r2SCAN run on amorphous InGaZnO4 (cooled at 270 K/ps), O atom (neighbours Zn at 2.03 Å (which has 5 O), In at 2.05 Å (6 O), In at 2.14 Å (4 O); 3.57 Å from the defect) at an O vacancy holding one H (charge -1; as H on metal; the missing O was bonded to 1 In, 1 Ga and 1 Zn; nearest metals Zn at 1.6 Å, In at 2.0 Å, Ga at 2.5 Å, Zn at 3.1 Å and Zn at 3.5 Å) (remark: not checked against measurements; a learned potential made the glass; it may ionize in a larger cell; metals trap two of the electrons, and in HSE06 such forms are almost never as stable as charge +1; includes a lasting rearrangement of the glass; without the cell's charged background, about 0.2 eV higher per unit of positive charge; with the core hole its sign may differ) finished: initial-state O 1s core-level binding energy shift relative to the O average in the defect-free film = -1.11 eV, initial-state oxygen 1s core-electron binding energy minus that of the same atom without the defect = -0.73 eV